{"compound": "NaScSTe", "space_group": "P2/m, #10", "system": "Pm order with 67% unlike pairs", "method": "DFT (PBE)", "mean atomic volume [Å³ per atom]": 23.1}
{"compound": "MgZnO2", "space_group": "Cm, #8", "system": "at 3 GPa", "method": "DFT (PBEsol)", "distance from Zn to its farthest first-shell neighbor [Å]": 1.979, "volume change [%]": -2.174}